First-principles data

Conduction electrons in HgCu2GeTeS3 (Cm) was studied in HSE06+SOC, where its peak τ-scaled power factor σS²/τ at 300 K under the constraint abs(S) ≥ 100 μV K⁻¹ equals 1.4 ×10¹⁰ W/(m K² s), its peak τ-scaled power factor σS²/τ at 600 K under the constraint abs(S) ≥ 100 μV K⁻¹ equals 7.9 ×10¹⁰ W/(m K² s) and its peak τ-scaled power factor σS²/τ at 900 K under the constraint abs(S) ≥ 100 μV K⁻¹ equals 17 ×10¹⁰ W/(m K² s).